compound & case & theory & remark & Co 2p3/2 core-level binding energy (CLBE, Fermi-level reference, aligned to one measured peak) [eV] \\
\hline
bare Co(0001) & surface Co atom (bonded to 9 Co, and to 2 C of the adsorbate; 0.1 Å above the adsorbate-free surface's top heavy atom) beside intact adsorbed CoCp2, coverage 1.19 per nm² & RPBE ΔSCF on r²SCAN+rVV10 geometries & its lab check passed, but had no case like this; partly dissociated, with a bond stretched by over 18%; its calibration, in a metal, may not carry over; at best metastable, as a reacted form is lower; about the mean of a spin-split line & 778.09 \\